{"formula": "the gas-phase dissociative ionization e⁻ + MgCl(NMe2) → Mg(NMe2)⁺ + Cl + 2 e⁻", "xc": "PBE0-D3(BJ)//ωB97X-D3(BJ)", "remark": "not checked against measurements; a ground state's spin is unsure", "thermochemical threshold at 0 K [eV]": 11.46}